[hybrid DFT (HSE06)] ordered PbS₀.₅Te₀.₅ (C2/m, no. 12): energy relative to the ordered C2/m structure = -15.81 meV atom⁻¹
[HSE06+D3(BJ)] PtHf₃Se₈ (P1̄, no. 2), ordered, space group P1̄ (remark: doubtful: it includes the strain energy of another functional's geometry): energy relative to the ordered C2/m structure = 30.04 meV atom⁻¹
[hybrid DFT (HSE06)] HgSn₂Cd₂Te₅ (P1̄, no. 2), P1̄ ordered phase, 56% dissimilar pairs (remark: doubtful: it includes the strain energy of another functional's geometry): energy relative to the ordered C2/m structure = -1.102 meV atom⁻¹
[HSE12s] PtNi₂IrSc₂ (P1̄, no. 2) (remark: doubtful: it includes the strain energy of another functional's geometry): energy relative to the ordered C2/m structure = 0.649 meV atom⁻¹
[PET-OMat-S (machine-learned potential)] ordered Cs₀.₄Na₀.₂Li₀.₄Br (P1, no. 1), ordered, space group Cm: energy relative to the ordered C2/m structure = 41.26 meV atom⁻¹
[vdW-DF2] AuAg₂K₃As₂ (P2₁/m, no. 11) (remark: doubtful: it includes the strain energy of another functional's geometry): energy relative to the ordered C2/m structure = 3.800 meV atom⁻¹
[DFT (PBEsol)] SnY₂Te₄ (P1, no. 1), ordered, space group Cm: energy relative to the ordered C2/m structure = -3.683 meV atom⁻¹
[SCAN] ordered Mg₀.₅Zn₀.₂₅Cd₀.₂₅O (P1̄, no. 2) (remark: doubtful: it includes the strain energy of another functional's geometry): energy relative to the ordered C2/m structure = 3.578 meV atom⁻¹
[DFT (r2SCAN)] Cu2ZnSnO4 (P1): energy relative to the ordered C2/m structure = 19.23 meV atom⁻¹
[PET-OMAD-S (machine-learned potential)] Sb₄As₂SeS₂ (P1, no. 1), ordered, space group Cm: energy relative to the ordered C2/m structure = -6.190 meV atom⁻¹
[MS-B86bl] SnPbTe₂ (P1̄, no. 2), ordered, space group P1̄ (remark: doubtful: it includes the strain energy of another functional's geometry): energy relative to the ordered C2/m structure = 0.834 meV atom⁻¹
[optPBE-vdW] Sc2GeSe4 (P-1) (remark: doubtful: it includes the strain energy of another functional's geometry): energy relative to the ordered C2/m structure = 12.03 meV atom⁻¹
[BEEF-vdW] V10NbW (C2/m), Immm order (remark: doubtful: it includes the strain energy of another functional's geometry): energy relative to the ordered C2/m structure = -0.900 meV atom⁻¹
[DFT (r2SCAN)] Y₂BaSe₃ (P3̄m1, no. 164), ordered, space group P3̄m1 (remark: doubtful): energy relative to the ordered C2/m structure = 20.00 meV atom⁻¹
[SOGGA] PdCo₂Se₄ (P1, no. 1), ordered, space group Cm (remark: doubtful: it includes the strain energy of another functional's geometry): energy relative to the ordered C2/m structure = 36.12 meV atom⁻¹
[DFT (r2SCAN)] In2BiSe (R-3m) (remark: doubtful): energy relative to the ordered C2/m structure = 39.10 meV atom⁻¹
[DFT (r2SCAN)] Cd₂Cu₂Ba₂Te₅ (P1, no. 1), P1 ordered phase, 56% dissimilar pairs (remark: doubtful: it includes the strain energy of another functional's geometry): energy relative to the ordered C2/m structure = 29.00 meV atom⁻¹
[SOGGA11] WSeTe (Cm) (remark: doubtful: it includes the strain energy of another functional's geometry): energy relative to the ordered C2/m structure = 57.20 meV atom⁻¹
[HSE06+D3(BJ)] ordered Sn₀.₂₅Ge₀.₇₅P (R3̄m, no. 166) (remark: doubtful: it includes the strain energy of another functional's geometry): energy relative to the ordered C2/m structure = 7.409 meV atom⁻¹
[DFT (PBEsol)] SnGeSe2 (Pmmm): energy relative to the ordered C2/m structure = 22.57 meV atom⁻¹
[DFT (r2SCAN)] ordered CdS₀.₄Se₀.₄Te₀.₂ (P1, no. 1): energy relative to the ordered C2/m structure = -2.132 meV atom⁻¹
[AM05] PtYSiGe (Cmcm, no. 63) (remark: doubtful: it includes the strain energy of another functional's geometry): energy relative to the ordered C2/m structure = -57.05 meV atom⁻¹
[DFT (LDA)] ZrICl (P1, no. 1), ordered, space group Cm (remark: doubtful: it includes the strain energy of another functional's geometry): energy relative to the ordered C2/m structure = 19.49 meV atom⁻¹
[r2SCAN+rVV10] RuTeCl (P1, no. 1) (remark: doubtful: two programs disagree under rev-vdW-DF2): energy relative to the ordered C2/m structure = 31.90 meV atom⁻¹
[DFT (PBEsol)] Ba₂OHI (P1̄, no. 2), P1̄ ordered phase, 43% dissimilar pairs (remark: doubtful: it relaxed to a cell whose proportions differ from the given one's by over 8%): energy relative to the ordered C2/m structure = 0.462 meV atom⁻¹
[hybrid DFT (HSE06)] Sn₂WS₄Se₂ (P1̄, no. 2), ordered, space group P1̄ (remark: doubtful: it includes the strain energy of another functional's geometry): energy relative to the ordered C2/m structure = -91.52 meV atom⁻¹
[DFT (PBEsol)] SnCd₂Pb₂Se₅ (P1̄, no. 2), P1̄ ordered phase, 50% dissimilar pairs: energy relative to the ordered C2/m structure = -2.087 meV atom⁻¹
[GAM] MgPbSe₂ (R3̄m, no. 166), P1̄ ordered phase, 50% dissimilar pairs (remark: doubtful: it includes the strain energy of another functional's geometry): energy relative to the ordered C2/m structure = -23.19 meV atom⁻¹
[DFT (LDA)] AgCuN₂C₂O₂ (P1̄, no. 2), P1̄ ordered phase, 0% dissimilar pairs (remark: doubtful: it includes the strain energy of another functional's geometry): energy relative to the ordered C2/m structure = -36.79 meV atom⁻¹
[DFT (r2SCAN)] HgPb₃Te₄ (P1̄, no. 2), ordered, space group P1̄ (remark: doubtful: a label or description may not fit the structure that was computed): energy relative to the ordered C2/m structure = 0.183 meV atom⁻¹
[WC] MgY2Zn2Cd2 (P-1), P-1 order with 43% unlike pairs (remark: doubtful: it includes the strain energy of another functional's geometry): energy relative to the ordered C2/m structure = 18.33 meV atom⁻¹
[HISS] Hf₄CN₂ (P1, no. 1) (remark: doubtful: it includes the strain energy of another functional's geometry): energy relative to the ordered C2/m structure = -40.36 meV atom⁻¹